dolomite-type MnSn(BO3)2 by r2SCAN+U -> field gradient Vzz (B) 2.76 ×10²¹ V/m², field gradient's asymmetry (B) 0.00, quadrupole coupling size (B) 2.71 MHz, highest NQR line (B) 1.36 MHz, field gradient Vzz (O) -8.25 ×10²¹ V/m², field gradient's asymmetry (O) 0.69
NaZnAlF6 (#163) by r²SCAN -> field gradient Vzz (Na) -0.102 ×10²¹ V/m², field gradient's asymmetry (Na) 0.00, quadrupole coupling size (Na) 0.257 MHz, highest NQR line (Na) 0.128 MHz, field gradient Vzz (Zn) 2.69 ×10²¹ V/m², field gradient's asymmetry (Zn) 0.00
SrScAsH2 (#63) by r²SCAN -> field gradient Vzz (H) 0.27 ×10²¹ V/m², field gradient's asymmetry (H) 0.03, quadrupole coupling size (H) 0.019 MHz, highest NQR line (H) 0.014 MHz
MnFeZn2 (#139) by r²SCAN -> field gradient Vzz (Mn) 3.78 ×10²¹ V/m², field gradient's asymmetry (Mn) 0.00, quadrupole coupling size (Mn) 30.2 MHz, highest NQR line (Mn) 9.05 MHz, field gradient Vzz (Fe) 6.68 ×10²¹ V/m², field gradient's asymmetry (Fe) 0.00
Ta4In (#12) by r²SCAN -> field gradient Vzz (In) 10.4 ×10²¹ V/m², field gradient's asymmetry (In) 0.40, quadrupole coupling size (In) 194 MHz, highest NQR line (In) 31.9 MHz
Au5In (#12) by r²SCAN -> field gradient Vzz (In) -2.15 ×10²¹ V/m², field gradient's asymmetry (In) 0.08, quadrupole coupling size (In) 40.1 MHz, highest NQR line (In) 6.67 MHz
MnRh2Ir8 (C2/m) by r²SCAN -> field gradient Vzz (Mn) 0.25 ×10²¹ V/m², field gradient's asymmetry (Mn) 0.82, quadrupole coupling size (Mn) 1.99 MHz, highest NQR line (Mn) 0.543 MHz, field gradient Vzz (Rh) -0.37 ×10²¹ V/m², field gradient's asymmetry (Rh) 0.50
C7H4CuNS2 (#82) by r2SCAN+rVV10 -> field gradient Vzz (N) -4.19 ×10²¹ V/m², field gradient's asymmetry (N) 0.91, quadrupole coupling size (N) 2.07 MHz, highest NQR line (N) 2.02 MHz, field gradient Vzz (Cu) 9.95 ×10²¹ V/m², field gradient's asymmetry (Cu) 0.50